Simulation summary

## BrI5Ti2 in Amm2
DFT (LDA) results
maximum local spin moment: 0.496 μB

## BNi2(001) in Pnma, d_slab = 6.2 Å
r2SCAN+rVV10 results
vacuum work function: 4.91 eV

## Al4CoCu in P3m1, Ga replacing Al (Ga_Al) (next to 9 Al and 3 Cu), 1 out of 16
MS-PBEl results
remark: doubtful: it includes the strain energy of another functional's geometry
ΔE_sub: 0.06 eV

## MgRh2Zn in P4/mmm, neutral Mg antisite on the Zn site (Mg_Zn), 32-atom simulation cell
optB88-vdW results
electronic density of states near the Fermi level (within about 0.4 eV): 0.792 states/eV per atom